Calculated properties

When the reaction [C2H2O2]H* + RuO4 → [C2H2O2]ORuO2(OH)* at a full inhibitor layer of acetic acid (bound by AcOH + OH* → C2H3O2* + H2O; 3.4 per nm²), less one molecule per cell, on amorphous SiO2 with 4.1 OH per nm² (1.45 nm² cell, gas at 10 Pa) is calculated with transition-state theory on rev-vdW-DF2//r2SCAN+rVV10 (remark: not checked against measurements; one patch of a glass that a learned potential made; the slab has a lower form; with estimated vibrations), the Arrhenius activation energy for reaction from the adsorbed state (250 °C) is 1.14 eV, the base-10 logarithm of the unimolecular rate constant from the adsorbed state in s⁻¹ at 250 °C is 0.0, the log k$_b$ (base 10, backward reaction, s⁻¹) at 250 °C is -3.9 and the log10 of the reaction probability at 250 °C is -12.9.